Computed values

We ran DFT-r2SCAN on Br4Cu2Hg (I-42m) and found that its computed smallest direct gap is 0.325 eV.